Ca5 Li1 Sn1 Zn5 [Imm2] was studied in MACE-MPA-0 (machine-learned potential), where its volume equals 24.0 Å³/atom.
Within DFT (PBEsol), Hf1 O8 Zr3 [I-42m] ((100) in-plane biaxial strain of -0.75%) is found to have a volume of 10.9 Å³/atom.
P1 S2 [P-3m1] was studied in HSE06+D3(BJ), where its volume equals 16.6 Å³/atom.
Within MACE-MPA-0 (machine-learned potential), Co2 Hf1 Ni1 Si5 [P3m1] is found to have a volume of 14.2 Å³/atom.